compound	space group	theory	remark	result
rhombohedral AlGa3As3Sb	#160	DFT-PBEsol	-	elastic constant C44 33.33 GPa; Poisson's ratio (Hill average) 0.255; Vickers hardness (empirical estimate) 5.662 GPa; longitudinal speed of sound in a polycrystal 4.773 km/s; transverse speed of sound in a polycrystal 2.737 km/s; elastic Debye temperature 313.1 K
tetragonal CuPdTiHf	#99	PET-OMat-S (machine-learned potential)	-	elastic constant C44 81.25 GPa; Poisson's ratio (Hill average) 0.301; longitudinal speed of sound in a polycrystal 4.615 km/s; transverse speed of sound in a polycrystal 2.463 km/s; elastic Debye temperature 322.9 K
tetragonal InCaN	#129	PET-MAD-S 1.6 (machine-learned potential)	-	elastic constant C44 55.93 GPa; Poisson's ratio (Hill average) 0.244; longitudinal speed of sound in a polycrystal 5.154 km/s; transverse speed of sound in a polycrystal 2.999 km/s; elastic Debye temperature 375.3 K
trigonal InHgNaBr6	#149	PET-OMat-S+D3(BJ) (machine-learned potential)	-	elastic constant C44 6.41 GPa; Poisson's ratio (Hill average) 0.369; longitudinal speed of sound in a polycrystal 2.378 km/s; transverse speed of sound in a polycrystal 1.083 km/s; elastic Debye temperature 116.4 K
Ti3Ag2Ga	P4/mmm	PET-OMAD-S (machine-learned potential)	-	elastic constant C44 71.01 GPa; Poisson's ratio (Hill average) 0.343; longitudinal speed of sound in a polycrystal 4.802 km/s; transverse speed of sound in a polycrystal 2.350 km/s; elastic Debye temperature 312.9 K
trigonal Zn5Ca3O8	#156	PET-MAD-S 1.6 (machine-learned potential)	-	elastic constant C44 11.77 GPa; Poisson's ratio (Hill average) 0.412; longitudinal speed of sound in a polycrystal 5.646 km/s; transverse speed of sound in a polycrystal 2.182 km/s; elastic Debye temperature 307.1 K
Hg5SSe4	R3m	Stillinger-Weber (force field)	-	elastic constant C44 17.82 GPa; Poisson's ratio (Hill average) 0.339; longitudinal speed of sound in a polycrystal 3.150 km/s; transverse speed of sound in a polycrystal 1.556 km/s; elastic Debye temperature 172.3 K
cubic Ni4PdCr	#216	DFT-PBEsol	not the ground state	elastic constant C44 99.52 GPa; largest spin moment on one atom 2.324 μB; Poisson's ratio (Hill average) 0.295; longitudinal speed of sound in a polycrystal 5.707 km/s; transverse speed of sound in a polycrystal 3.076 km/s; elastic Debye temperature 452.4 K
cubic MgNa2Ba	#225	DFT-HSE06	-	elastic constant C44 6.05 GPa; Poisson's ratio (Hill average) 0.364
Na2AuH5	I4mm	PET-OMat-S (machine-learned potential)	-	elastic constant C44 11.58 GPa; Poisson's ratio (Hill average) 0.233; longitudinal speed of sound in a polycrystal 2.917 km/s; transverse speed of sound in a polycrystal 1.721 km/s; elastic Debye temperature 243.3 K
rhombohedral Nb3C2	#167	PET-OMAD-S (machine-learned potential)	-	elastic constant C44 128.8 GPa; Poisson's ratio (Hill average) 0.277; longitudinal speed of sound in a polycrystal 7.221 km/s; transverse speed of sound in a polycrystal 4.008 km/s; elastic Debye temperature 569.2 K
Cu3AuZn4	P4/mmm	PET-MAD-S 1.6 (machine-learned potential)	-	elastic constant C44 77.85 GPa; Poisson's ratio (Hill average) 0.379